Computed values

Within r2SCAN+SOC, cubic AlRhY4 [#216] is found to have an E_f of -0.56 eV per atom.
Within vdW-DF2, AuCuF6 [P21/c] (remark: doubtful: it includes the strain energy of another functional's geometry) is found to have an E_f of -1.24 eV per atom.
A two-dimensional crystal of GaIn3Se4 was studied in PBEsol, where its E_f equals -0.49 eV per atom.
Within r2SCAN+rVV10, monoclinic C3Hf2Mo2 [#12] is found to have an E_f of -0.69 eV per atom.
BiSb2Te4 [R-3m] was studied in PET-OMat-S (machine-learned potential) (remark: doubtful: it includes the strain energy of another functional's geometry), where its E_f equals -0.10 eV per atom.
Within LDA, orthorhombic N2Ti2WZr [#38] (remark: doubtful: it includes the strain energy of another functional's geometry) is found to have an E_f of -1.43 eV per atom.
orthorhombic Cd3Mg2O5 [#44] was studied in SevenNet-0 (machine-learned potential), where its E_f equals -1.67 eV per atom.
Ba3Sr2CaO6 [P-62m] was studied in r2SCAN, where its E_f equals -2.84 eV per atom.
orthorhombic Al2Ru [#70] was studied in SCAN (remark: doubtful: it includes the strain energy of another functional's geometry), where its E_f equals -0.85 eV per atom.
Within LDA, CaPd4Sn2 [I4/mcm] (remark: doubtful: it includes the strain energy of another functional's geometry) is found to have an E_f of -0.66 eV per atom.
Within PBEsol+D3, a two-dimensional crystal of rhombohedral S2Sb2Te [#166] (1L) is found to have an E_f of -0.15 eV per atom.
Within rMS-RPBEl, trigonal BInP2 [#156] (remark: doubtful: it includes the strain energy of another functional's geometry) is found to have an E_f of 0.16 eV per atom.
Within r2SCAN+D3(BJ), monoclinic PtS2Se4Sn2 [#8] is found to have an E_f of -0.48 eV per atom.
ZrFe4Si2 [P42/mnm] was studied in rMS-RPBEl (remark: doubtful: it includes the strain energy of another functional's geometry), where its E_f equals -0.43 eV per atom.
tetragonal BaCu2O2 [#141] was studied in MACE-MPA-0 (machine-learned potential), where its E_f equals -1.43 eV per atom.
Sn4Sb3AsS2Te8 [Cm] was studied in rev-vdW-DF2, where its E_f equals -0.24 eV per atom.